First-principles data

DFT (r2SCAN) gives a Ga atom (bonded to 4 O; 3.94 Å from the defect) at an O vacancy holding one H (charge -1; as H on metal; the missing O was bonded to 2 In and 2 Zn; nearest metals In at 1.5 Å, In at 2.1 Å, Zn at 2.5 Å, Zn at 2.6 Å and Ga at 3.9 Å) in amorphous InGaZnO4 with a low mass density of 5.24 g cm⁻³ (remark: such values missed their lab check; a learned potential made the glass; metals trap two of the electrons, and in HSE06 such forms are almost never as stable as charge +1) a C_Q (e²qQ/h) of ⁷¹Ga of 11.5 MHz and a ηQ of 0.05.